Simulation summary

CrGa2Se4 in P-3m1
functional: rVV10
magnetization M: 0.5 μB per atom

Cu2MoBr6 in #148, (0001) plane strained biaxially by +1.2%
functional: DFT (LDA)
magnetization M: 0.2 μB per atom

NiMoF6 in #148
functional: WC
magnetization M: 0.0 μB per atom

Fe2Ga2S5 in #164
functional: optB86b-vdW
remark: not the ground state
magnetization M: 0.8 μB per atom

VPt2S5Se in #156
functional: TM
magnetization M: 0.1 μB per atom

Dy2Ni2Te in P-6m2
functional: HSE12s
magnetization M: 2.3 μB per atom

Ru2Cu2Co in #71
functional: DFT (r2SCAN)
magnetization M: 1.0 μB per atom

CuSiS3 in #12
functional: PBEsol+SOC
magnetization M: 0.1 μB per atom

Ruddlesden-Popper Sr3Fe2O6 in #139
functional: WC
remark: not the ground state
magnetization M: 0.8 μB per atom

Ba3Mn2O5 in Immm, on the lattice of Ba3Cu2O5
functional: hybrid DFT (HSE06)
magnetization M: 0.7 μB per atom

Sr2MnPbTe4 in #10
functional: PBEsol+SOC
magnetization M: 0.6 μB per atom

ZrCo3B in Pm-3m, on the lattice of ZrRh3B
functional: DFT (r2SCAN)
magnetization M: 0.8 μB per atom

Mn3CoSn8 in P422
functional: LDA+SOC
magnetization M: 0.2 μB per atom

D022 VPd3 in #139
functional: GAM
magnetization M: 0.5 μB per atom

Pt7Ni in #225
functional: AM05
remark: doubtful
magnetization M: 0.2 μB per atom

Rb2MnGeS4 in #121, constrained to the Rb2MnSnS4 lattice
functional: DFT (PBEsol)
magnetization M: 0.0 μB per atom

YMn2Cu in #160, constrained to the YMn2Zn lattice
functional: DFT (PBEsol)
remark: doubtful
magnetization M: 0.0 μB per atom

MnGa2 in #191
functional: rSCAN
magnetization M: 0.0 μB per atom

W3Fe5 in P4/mmm, at 1.5 GPa
functional: DFT (PBEsol)
magnetization M: 1.1 μB per atom

LiFeZrSnO6 in #146
functional: r²SCAN0
remark: not the ground state
magnetization M: 0.5 μB per atom

Ni2PbO4 in #227
functional: PBEsol+U
magnetization M: 0.6 μB per atom

CoPt8 in I4/mmm, at 5 GPa
functional: DFT (r2SCAN)
remark: doubtful: two programs disagree under PBEsol
magnetization M: 0.4 μB per atom

vanadium diselenide in #160, at 1 GPa
functional: DFT (LDA)
magnetization M: 0.2 μB per atom

RbCrF6 in #148, (0001) plane strained biaxially by -2.4%
functional: DFT (PBEsol)
magnetization M: 0.1 μB per atom